strontium bismuth sulfide SrBi2S4 in R3m, rhombohedral, R3m ordered phase, 20% dissimilar pairs by MS0 (remark: doubtful: it includes the strain energy of another functional's geometry) -> energy difference ΔE with respect to the R-3m arrangement having 40% dissimilar-atom pairs 205.5 meV per atom